First-principles data

α-Ge, As_{Ge}-Oᵢ complex, defect charge +1, lattice constants taken from experiment by r²SCAN (remark: such values missed their lab check; one k-point can split like atoms by about 0.3 eV) -> Ge 2p initial-state CLS (binding-energy scale, perfect-crystal reference) of one atom at a distance of 4.7 Å from the defect centre 0.24 eV, Ge 2p initial-state CLS (binding-energy scale, perfect-crystal reference) of one atom at a distance of 4.8 Å from the defect centre 0.24 eV, Ge 2p initial-state CLS (binding-energy scale, perfect-crystal reference) of one atom at a distance of 5.0 Å from the defect centre 0.10 eV, Ge 2p initial-state CLS (binding-energy scale, perfect-crystal reference) of one atom at a distance of 5.3 Å from the defect centre 0.16 eV